Calculated properties

Compound, System, Functional, Remark, Fermi level above the amorphous InGa3Zn2O8 VBM at which charge states +1 and 0 have equal formation energy [eV]
interstitial H atom in the vicinity of the a-Al2O3/a-InGa3Zn2O8 interface, "5.5 Å into the amorphous InGa3Zn2O8 from interface 2, bonded to 1 O at charge +1, bonded to 2 Ga at charge -1", TASK, one site in one model; one charge is only metastable; the same calculation in HSE06 missed its lab check, 4.88